w-BN (P6_3mc, hexagonal) (+2.4% equibiaxial strain in (0001), other strain components zero) was studied in revPBE+D3, where its lowest optical phonon at the zone centre (negative if imaginary) equals 483.1 cm⁻¹.
Within vdW-DF-cx, In5N4As (R3m, rhombohedral) is found to have a volume of 18.2 Å³/atom.